First-principles data

otherwise bare GaN(101̄0), reaction NH3(g) + H* → NH2* + H2(g) (exchange with a surface group; the molecule's H atom bonds to the surface group's H atom, and the rest of the molecule stays on the surface) at a surface Ga atom, lateral cell area of 1.32 nm² by HSE06-D3(BJ)//r2SCAN+rVV10 (remark: not checked against measurements) -> energy of adsorption before reaction, with negative values for bound states -1.72 eV, E_rxn (separated products vs. separated reactants) -0.14 eV, energy of reaction from isolated reactants to adsorbed products, before any product desorbs -0.32 eV, E_des of the gaseous product 0.18 eV
Si(111) with every top Si atom bearing a single H, etch step H2O2(g) → H2O (near the surface, with no covalent bond to it) + O (on its neighbour Si and the site's own Si), with the surface's Si-Si (the named bond) parted (the first reaction of H2O2 near the Si-Si back bond of (*Si)2SiF2; once the site has reacted with 1 HF), A = 1.15 nm² per surface cell by rev-vdW-DF2//r2SCAN+rVV10 (remark: not checked against measurements) -> energy of adsorption before the reaction step (negative if bound) -0.27 eV, energy of the product relative to the separated reactants -4.96 eV
NH₂/NH-terminated β-Si₃N₄(0001) (6.0 NH₂ nm⁻², 6.0 NH nm⁻²), reaction N-HfCl(NH2)2* + NH3 → N-Hf(NH2)3* + HCl (co-reactant's ligand exchange; following N-H* + HfCl4 → N-HfCl3* + HCl and then N-HfCl3* + NH3 → N-HfCl2(NH2)* + HCl and then N-HfCl2(NH2)* + NH3 → N-HfCl(NH2)2* + HCl; the grafted Hf is bonded to one N and three NH2 of the surface), lateral cell area of 1.50 nm² by r2SCAN+rVV10 (remark: not checked against measurements) -> energy of adsorption before reaction, with negative values for bound states -0.49 eV, E_rxn (separated products vs. separated reactants) 1.60 eV, energy of reaction from isolated reactants to adsorbed products, before any product desorbs -0.20 eV, E_des of the gaseous product 1.79 eV
clean silicon (001) surface with a 2×1 reconstruction, reaction SiH3Cl(g) → SiH2Cl* + H* (dissociative adsorption; SiH2Cl goes to the Ge atom and H to the Si atom) at the two atoms of one dimer (bare Si and bare Ge), lateral cell area of 2.36 nm² by r2SCAN+rVV10 (remark: not checked against measurements) -> energy of adsorption before reaction, with negative values for bound states -0.50 eV, E(product) − E(separated reactants) -2.04 eV
Cl-terminated Ge(111), reaction AsH3(g) + Cl* → AsH2* + HCl(g) (exchange with a surface group; the two bonds swap partners) at a surface Ge atom, lateral cell area of 1.25 nm² by rev-vdW-DF2//r2SCAN+rVV10 (remark: not checked against measurements) -> energy of adsorption before reaction, with negative values for bound states -0.10 eV, E_rxn (separated products vs. separated reactants) -0.11 eV, energy of reaction from isolated reactants to adsorbed products, before any product desorbs -0.26 eV, E_des of the gaseous product 0.16 eV
α-cristobalite SiO₂(101) with 4.9 single Si-OH groups per nm², reaction O-H* + SiMe2(NMe2)2 → O-SiMe(NMe2)2* + CH4 (first ligand exchange), lateral cell area of 1.63 nm² by r2SCAN+rVV10 (remark: not checked against measurements) -> energy of adsorption before reaction, with negative values for bound states -0.98 eV, E_rxn (separated products vs. separated reactants) -1.97 eV, ΔE_rxn from the separated reactants to the separated products, at the most favourable site found -2.10 eV, energy of reaction from isolated reactants to adsorbed products, before any product desorbs -2.14 eV, E_des of the gaseous product 0.18 eV
4H-polytype SiC(0001) covered by H, reaction NH3(g) + H* → NH2* + H2(g) (exchange with a surface group; the two bonds swap partners) at a surface Si atom, lateral cell area of 0.98 nm² by rev-vdW-DF2//r2SCAN+rVV10 (remark: not checked against measurements) -> energy of adsorption before reaction, with negative values for bound states -0.10 eV, E_rxn (separated products vs. separated reactants) -0.48 eV, energy of reaction from isolated reactants to adsorbed products, before any product desorbs -0.52 eV, E_des of the gaseous product 0.05 eV
clean alpha-Al₂O₃ (0001), etch step PF3(g) → F (on 1 Al) + PF2 (on 1 Al and 1 O) (PF3 breaking its P-F bond), 1.37 nm² slab model by RPBE//r2SCAN+rVV10 (remark: not checked against measurements) -> energy change on adsorption of the intact reactant (negative if bound) -0.09 eV, energy change on forming the product from the separated reactants -1.26 eV
amorphous InGaZnO₄ with 6.9×10¹⁴ OH/cm², reaction O-MoO2Cl* + H2O → O-MoO2(OH)* + HCl (co-reactant's ligand exchange; following O-H* + MoO2Cl2 → O-MoO2Cl* + HCl; the grafted Mo is bonded to one O and one OH of the surface), lateral cell area of 1.16 nm² by HSE06-D3(BJ)//r2SCAN+rVV10 (remark: not checked against measurements; one patch of a glass that a learned potential made) -> energy of adsorption before reaction, with negative values for bound states -1.10 eV, E_rxn (separated products vs. separated reactants) 0.43 eV, ΔE_rxn from the separated reactants to the separated products, at the most favourable site found 0.26 eV